DFT results

## Ni2Fe3Sb(PO4)6 (R3)
r2SCAN+U results
valence-band hole effective mass within the ab plane: 2.4 m0

## NaPbVCl6 (P312)
r2SCAN+U+rVV10 results
valence-band hole effective mass within the ab plane: 8.4 m0
mh* along c: 19 m0